{"formula": "indium monotelluride (InTe)", "sg": "R3m", "case": "2D slab, layer number N = 1", "xc": "PBE+D3(BJ)", "mean distance to the nearest neighbour [Å]": 2.815, "height between the outermost atoms [Å]": 5.596, "lattice constant a [Å]": 4.293}
{"formula": "In2SeS", "sg": "R3m", "case": "sheet, 3 layers", "xc": "PBE+D3(BJ)", "mean distance to the nearest neighbour [Å]": 2.593, "height between the outermost atoms [Å]": 21.62, "mean spacing of the layers [Å]": 8.173}
{"formula": "Ta2NbGe4Si2", "sg": "C222", "case": "(001) surface, 6.7 Å film", "xc": "GGA-PBEsol", "mean distance to the nearest neighbour [Å]": 2.633, "distance between the film's outermost nuclei [Å]": 4.661, "shortest distance between two atoms [Å]": 2.539}
{"formula": "TiNbRu2", "case": "(110) film, about 9 Å thick, with Co for the outermost Ru", "xc": "GGA-PBEsol", "mean distance to the nearest neighbour [Å]": 2.530, "height between the outermost atoms [Å]": 6.489, "distance from a replaced site to the nearest atom of the rest of the film [Å]": 2.418}
{"formula": "MgSnAs2", "case": "(11-20) thin film, film thickness ~9 Å, plane indexed on the ordered lattice, P replacing the outermost As atoms", "xc": "GGA-PBE", "mean distance to the nearest neighbour [Å]": 2.552, "height between the outermost atoms [Å]": 7.134, "distance from a replaced site to the nearest atom of the rest of the film [Å]": 2.412}
{"formula": "W4As3Te2I3", "sg": "Pm", "case": "2D slab, layer number N = 1", "xc": "PBE+D3(BJ)", "mean distance to the nearest neighbour [Å]": 2.637, "height between the outermost atoms [Å]": 10.36, "lattice constant a [Å]": 3.441, "lattice constant b [Å]": 6.033}
{"formula": "Co2HfSi2", "sg": "I4/mmm", "case": "(100) slab, 5.5 Å thick layer", "xc": "GGA-PBEsol", "mean distance to the nearest neighbour [Å]": 2.308, "distance between the film's outermost nuclei [Å]": 3.992, "shortest distance between two atoms [Å]": 2.156}
{"formula": "AuCdSn8", "sg": "C222", "case": "(010) slab, 5.9 Å thick layer", "xc": "GGA-PBEsol", "mean distance to the nearest neighbour [Å]": 2.823, "distance between the film's outermost nuclei [Å]": 2.902, "shortest distance between two atoms [Å]": 2.811}
{"formula": "Li2F", "sg": "P-3m1", "case": "(11-20) surface, 7.2 Å film", "xc": "GGA-PBE", "mean distance to the nearest neighbour [Å]": 1.900, "distance between the film's outermost nuclei [Å]": 5.776, "shortest distance between two atoms [Å]": 1.840}
{"formula": "vanadium dioxide(B)", "sg": "C2/m", "case": "(100) slab, 5.7 Å thick layer", "xc": "GGA-PBE", "mean distance to the nearest neighbour [Å]": 1.774, "distance between the film's outermost nuclei [Å]": 4.015, "shortest distance between two atoms [Å]": 1.717}
{"formula": "ordered Ba0.5Sr0.5Cl2", "sg": "P4/mmm", "case": "(101) slab, 16.3 Å thick layer", "xc": "GGA-PBEsol", "mean distance to the nearest neighbour [Å]": 3.024, "distance between the film's outermost nuclei [Å]": 14.49, "shortest distance between two atoms [Å]": 2.972}
{"formula": "CrMnTe2", "sg": "R3m", "case": "(11-20) slab, 8.9 Å thick layer", "xc": "GGA-PBE", "mean distance to the nearest neighbour [Å]": 2.665, "distance between the film's outermost nuclei [Å]": 6.331, "shortest distance between two atoms [Å]": 2.595}
{"formula": "AuIn2Sb2", "sg": "P2/c", "case": "(001) slab, 8.6 Å thick layer", "xc": "GGA-PBEsol", "mean distance to the nearest neighbour [Å]": 2.704, "distance between the film's outermost nuclei [Å]": 7.108, "shortest distance between two atoms [Å]": 2.678}
{"formula": "niobium nitride (NbN)", "sg": "I4_1md", "case": "(110) slab, 6.2 Å thick layer", "xc": "GGA-PBE", "mean distance to the nearest neighbour [Å]": 2.134, "distance between the film's outermost nuclei [Å]": 5.006, "shortest distance between two atoms [Å]": 2.109}
{"formula": "TiNbSi4", "sg": "Amm2", "case": "(010) slab, 5.3 Å thick layer", "xc": "GGA-PBEsol", "mean distance to the nearest neighbour [Å]": 2.489, "distance between the film's outermost nuclei [Å]": 3.803, "shortest distance between two atoms [Å]": 2.395}
{"formula": "W2MoGe2Si4", "sg": "Imm2", "case": "(010) slab, 14.7 Å thick layer", "xc": "GGA-PBE", "mean distance to the nearest neighbour [Å]": 2.597, "distance between the film's outermost nuclei [Å]": 13.31, "shortest distance between two atoms [Å]": 2.525}
{"formula": "NbWTe3S", "case": "2D slab", "xc": "r²SCAN", "mean distance to the nearest neighbour [Å]": 2.596, "height between the outermost atoms [Å]": 3.907, "lattice constant a [Å]": 7.057, "lattice constant b [Å]": 12.27, "mean distance from W to its nearest neighbour [Å]": 2.416, "mean distance from Nb to its nearest neighbour [Å]": 2.426}
{"formula": "TiNbSi2", "sg": "Immm", "case": "(100) slab, 5.4 Å thick layer", "xc": "GGA-PBE", "mean distance to the nearest neighbour [Å]": 2.583, "distance between the film's outermost nuclei [Å]": 3.671, "shortest distance between two atoms [Å]": 2.555}
{"formula": "Ge2SiC", "sg": "P3m1", "case": "(11-20) surface, 8.8 Å film", "xc": "r²SCAN", "mean distance to the nearest neighbour [Å]": 2.067, "distance between the film's outermost nuclei [Å]": 8.261, "shortest distance between two atoms [Å]": 1.878}
{"formula": "graphite (carbon)", "sg": "P6_3/mmc", "case": "2D slab, 2L", "xc": "rev-vdW-DF2", "mean distance to the nearest neighbour [Å]": 1.425, "height between the outermost atoms [Å]": 3.364, "mean spacing of the layers [Å]": 3.364}
{"formula": "magnesium telluride (MgTe)", "case": "(11-20) thin film, t ≈ 9 Å, outermost Te atoms replaced with Se", "xc": "GGA-PBEsol", "mean distance to the nearest neighbour [Å]": 2.584, "height between the outermost atoms [Å]": 6.586, "distance from a replaced site to the nearest atom of the rest of the film [Å]": 2.509}
{"formula": "gold(I) iodide (AuI)", "sg": "P4_2/ncm", "case": "2D slab, 3L", "xc": "PBE+D3(BJ)", "mean distance to the nearest neighbour [Å]": 2.665, "height between the outermost atoms [Å]": 18.41, "mean spacing of the layers [Å]": 6.992}
{"formula": "InCr3O4Cl4", "sg": "Fmm2", "case": "2D slab, layer number N = 1", "xc": "rev-vdW-DF2", "mean distance to the nearest neighbour [Å]": 2.120, "height between the outermost atoms [Å]": 5.244, "lattice constant a [Å]": 6.598, "lattice constant b [Å]": 7.769}
{"formula": "Zr2CN", "sg": "P4/mmm", "case": "(110) slab, 7.0 Å thick layer", "xc": "GGA-PBE", "mean distance to the nearest neighbour [Å]": 2.271, "distance between the film's outermost nuclei [Å]": 4.742, "shortest distance between two atoms [Å]": 2.198}
{"formula": "CdHgZn2S4", "sg": "P3m1", "case": "(11-20) slab, 4.0 Å thick layer", "xc": "GGA-PBE", "mean distance to the nearest neighbour [Å]": 2.346, "distance between the film's outermost nuclei [Å]": 2.599, "shortest distance between two atoms [Å]": 2.267}
{"formula": "Al5N2P2As", "sg": "R3m", "case": "(11-20) slab, 5.4 Å thick layer", "xc": "GGA-PBEsol", "mean distance to the nearest neighbour [Å]": 2.104, "distance between the film's outermost nuclei [Å]": 4.693, "shortest distance between two atoms [Å]": 1.817}
{"formula": "SrAs2O6", "sg": "P-31m", "case": "(11-20) slab, 9.8 Å thick layer", "xc": "GGA-PBEsol", "mean distance to the nearest neighbour [Å]": 1.877, "distance between the film's outermost nuclei [Å]": 9.422, "shortest distance between two atoms [Å]": 1.678}
{"formula": "Al2CS", "sg": "R3m", "case": "(11-20) slab, 5.2 Å thick layer", "xc": "GGA-PBE", "mean distance to the nearest neighbour [Å]": 2.008, "distance between the film's outermost nuclei [Å]": 3.828, "shortest distance between two atoms [Å]": 1.861}
{"formula": "CsCl-type cesium iodide", "sg": "Pm-3m", "case": "(110) slab, 19.1 Å thick layer", "xc": "GGA-PBEsol", "mean distance to the nearest neighbour [Å]": 3.877, "distance between the film's outermost nuclei [Å]": 15.93, "shortest distance between two atoms [Å]": 3.843}
{"formula": "W2MoGe3Si3", "sg": "Cm", "case": "(010) slab, 9.3 Å thick layer", "xc": "GGA-PBE", "mean distance to the nearest neighbour [Å]": 2.568, "distance between the film's outermost nuclei [Å]": 7.603, "shortest distance between two atoms [Å]": 2.503}
{"formula": "PdCu3As2", "sg": "P-4m2", "case": "(001) slab, 17.7 Å thick layer", "xc": "DFT-LDA", "mean distance to the nearest neighbour [Å]": 2.486, "distance between the film's outermost nuclei [Å]": 15.52, "shortest distance between two atoms [Å]": 2.369}
{"formula": "PaSO", "sg": "F-43m", "case": "(110) surface, 4.2 Å film", "xc": "r²SCAN", "mean distance to the nearest neighbour [Å]": 2.256, "distance between the film's outermost nuclei [Å]": 3.349, "shortest distance between two atoms [Å]": 2.040}